Calculated properties

DFT (r2SCAN) run on ZrSn6 in Fm-3m finished: mass per unit volume = 7.129 g cm⁻³, mean NN distance = 3.210 Å, lattice parameter a = 9.080 Å, average distance from the Sn site to its 10 nearest neighbors = 3.210 Å